Simulation summary

compound  space group  system  theory  remark  result
ZrP2  Pnma  neutral Zr vacancy, Zr-rich  r²SCAN  -  formation energy 5.0 eV
Rb$_{2}$CuTaSe$_{4}$  Fddd, orthorhombic  Ti$_\text{Ta}$ defect  r²SCAN+rVV10 with HSE06 band edges  further charges may be stable  unpaired electrons (charge 0) 1; unpaired electrons (charge -1) 0.00
Bi$_{3}$InO$_{6}$  R$\bar{3}$, rhombohedral  Pb$_\text{Bi}$ defect  r²SCAN with HSE06 band edges  -  transition level above valence band (+1/-1) 1.08 eV; transition level below conduction band (+1/-1) 2.31 eV
paracelsian-type SrGa$_{2}$Si$_{2}$O$_{8}$  -  V$_\text{Sr}$ defect  r²SCAN with HSE06 band edges  further charges may be stable  zero phonon line (electron capture at charge -1) 3.53 eV; relaxation energy (electron capture at charge -1) 1.29 eV; mean phonon energy (electron capture at charge -1) 76 meV; lower bound on the Huang Rhys factor (electron capture at charge -1) 16.9; classical barrier to nonradiative capture (electron capture at charge -1) 0.98 eV; emission peak if radiative (electron capture at charge -1) 2.24 eV